Computed values

harmonic transition-state theory on RPBE//rev-vdW-DF2 gives the dissociation of adsorbed HCOOH to adsorbed COOH and H on Mo(110) with 2.3 preadsorbed acetylacetonate ligands per nm² (1.75 nm² cell, acac: acetylacetonate) (remark: the layer has a lower arrangement that the search missed; any barrier to entering the layer is left out; the saddle is mainly another motion than the bond's breaking) a log10 of the unblocked reaction probability per gas-surface encounter at 300 °C (no blocking by the layer) of -6.3.
harmonic transition-state theory on optB88-vdW//rev-vdW-DF2 gives the bond-breaking step RuOF4* → RuOF3* + F* on zinc-precovered ruthenium (0001), 15.7 Zn nm⁻² (slab cell with a surface area of 1.02 nm²) (remark: the same calculation in rev-vdW-DF2 missed its lab check on clean surfaces' barriers; the barrier may be far too high, as the path may not begin at the reactant's lowest pose; may be too fast, as any rise to the separated fragments isn't counted) a common logarithm of the reaction probability per molecule striking the surface from the gas at 300 °C of 0.0.
harmonic transition-state theory on RPBE//rev-vdW-DF2 gives the reaction CH3OH* → CH3O* + H* on Rh(111) precovered with 1.9 (MeCp) per nm² (1.57 nm² cell) (remark: any barrier to entering the layer is left out) a log10 of the unblocked reaction probability per gas-surface encounter at 300 °C (no blocking by the layer) of -11.1.
harmonic transition-state theory on RPBE//rev-vdW-DF2 predicts that the dissociation of adsorbed BH3 to adsorbed BH2 and H on Ir(111) with 1.9 preadsorbed acetylacetonate ligands per nm² (1.61 nm² cell, acac: acetylacetonate) (remark: any barrier to entering the layer is left out; the saddle is mainly another motion than the bond's breaking; further bonds break past the saddle) has a log10 of the unblocked reaction probability per gas-surface encounter at 300 °C (no blocking by the layer) of 0.0.